- BaCu4P2 (space group R-3m, no. 166), -2% biaxial strain in the (0001) plane: r²SCAN (remark: doubtful) total energy per atom referenced to zero strain 9.182 meV/atom
- Mo (molybdenum) (space group I4/mmm, no. 139): LDA electronic density of states near the Fermi level (within about 0.4 eV) 0.954 states/eV per atom
- Ga7P5Sb2 (space group R3m, no. 160): GFN1-xTB (tight binding) (remark: without LO-TO splitting) highest optical phonon frequency at Γ 337 cm⁻¹
- Ag2AuBiSn (space group P3m1, no. 156): r2SCAN+rVV10 electronic density of states near the Fermi level (within about 0.2 eV) 0.414 states/eV per atom
- Al2PtRh (space group P4/mmm, no. 123): LAK reflectance R at λ = 589 nm 40.96 %, 589 nm refractive index 2.132, absorption index k at 589 nm 2.153, 193 nm refractive index 2.207, absorption index k at 193 nm 1.512
- Ag3Co2InRu4 (space group Amm2, no. 38): HSE06 calculated VBM–CBM gap 0.00 eV
- FeHf2P2Pd (space group P-4m2, no. 115): PET-OMat-S (machine-learned potential) bulk modulus K 150 GPa
- Al2Co3NiPt4 (space group Amm2, no. 38): PBEsol electronic density of states near the Fermi level (within about 0.2 eV) 0.873 states/eV per atom, spin polarisation of the electronic states near the Fermi level -50.91 %, largest atomic spin magnetic moment 1.741 μB
- Al5Co2Pt2Rh (space group P4/mmm, no. 123): HISS (remark: doubtful) min. optical phonon freq. at Γ (imag. as negative) 66.37 cm⁻¹
- WMo3Se8 (space group P-6m2), -2% biaxial strain in the (0001) plane: LDA (remark: doubtful) harmonic mean of the directional hole effective masses 0.627 mₑ
- Cu6LuO8 (space group Fm-3m, no. 225): SevenNet-l3i5 (machine-learned potential) longitudinal wave velocity of the polycrystalline aggregate 5.706 km s⁻¹, transverse sound velocity vt of the polycrystalline aggregate 2.454 km s⁻¹, Debye temperature from elastic constants 348.9 K
- GaTaO4 (gallium tantalate) (space group Pnc2, no. 30): r²SCAN energy relative to the ordered P2/c structure 26.63 meV/atom